Calculated properties

monoclinic Bi$_{14}$O$_{36}$Se$_{5}$ (space group No. 5), substitutional Sn on the Bi site, Wyckoff 4c, x = 0.24, y = 0, z = 0.82, at equilibrium with the competing phases the host would decompose into by r2SCAN with HSE06 band edges -> formation energy with Fermi level at valence band top (charge -1) 3.09 eV
tetragonal Al$_{3}$Mn (space group No. 139), (112)-oriented surface, Al3Mn-terminated, with Al3Mn beneath by DFT (r2SCAN) -> surface energy 0.91 J/m2
triclinic C$_{28}$H$_{28}$Cu$_{2}$I$_{2}$N$_{6}$S$_{2}$ (space group No. 2), (001)-oriented surface, terminated by 2 H (out of CH$_{2}$), with half a layer of H, N, C, C, C, S (out of HS) and CH beneath and, on the other side, terminated by H (out of HS), with C, H, half a layer of H, C (out of CH$_{2}$) and NI beneath by r2SCAN+rVV10 -> mean surface energy 0.17 J/m², filled surface states above valence top 0.32 eV, mean tensile surface stress averaged over directions 0.0 N/m
tetragonal BiCu$_{2}$LaO$_{2}$S$_{2}$ (space group No. 99), substitutional N on the S site, 1a (0, 0, 0.51), allowed μ$_{i}$ giving the lowest defect ΔH$_{f}$ by r2SCAN with HSE06 band edges -> formation energy with Fermi level in mid gap 3.22 eV